{"compound": "Al2HfMgN4", "space_group": "P2/m", "method": "DFT-HSE06", "electron effective mass [m_e]": 0.36}